First-principles data

PBE+D2 gives AlBN2 (Pmc21) (remark: doubtful: it includes the strain energy of another functional's geometry) an E_mix (ref. AlN and BN, both P63mc) of 249.2 meV atom⁻¹.
PBE+D2 predicts that AlB3N4 (P63mc) (remark: doubtful: it includes the strain energy of another functional's geometry) has an E_mix (ref. AlN and BN, both P63mc) of 219.4 meV atom⁻¹.
revPBE predicts that AlB2N3 (Cmc21) (remark: doubtful: it includes the strain energy of another functional's geometry) has an E_mix (ref. AlN and BN, both P63mc) of 157.3 meV atom⁻¹.